In₂AlP₂Sb (010) surface (Imm2), film 4.3 angstroms in thickness by DFT-LDA → IP 4.71 eV
Sn2S3Se (Cm), sheet, 2 layers by r2SCAN+rVV10 (remark: doubtful) → IP 6.47 eV
wurtzite AlP (101̄0) surface (P6₃mc), film 16.8 angstroms in thickness by DFT (PBEsol) → IP 5.58 eV
ordered HgS₀.₅Se₀.₅ (112̄0) surface (P3m1), film 4.3 angstroms in thickness by DFT (PBEsol) → IP 5.50 eV
Ga2Al3Sb5 (C2), (100) surface, 14.6 Å film by r2SCAN+rVV10 → IP 4.63 eV
InGaAl₂Sb₄ (010) surface (Cm), film 8.8 angstroms in thickness by HSE06 hybrid DFT → IP 5.13 eV
scheelite CaWO₄ (001) surface, film 11.5 angstroms in thickness by DFT (PBE) → IP 7.59 eV
InBi (F-43m), (110) surface, 4.8 Å film by DFT (PBEsol) → IP 4.42 eV
diamond cubic Si (Fd-3m), (001) surface, 8.2 Å film, hydrogen-capped by DFT (PBE) → IP 5.16 eV
GeC (P-6m2), sheet, 1 layer by HSE06@PBE → IP 5.25 eV
ordered Ga₀.₄Al₀.₆P (010) surface (Cm), film 5.8 angstroms in thickness by DFT (PBEsol) → IP 5.59 eV
cubic Na₃Bi (110) surface, film 10.8 angstroms in thickness by HSE06 hybrid DFT → IP 3.32 eV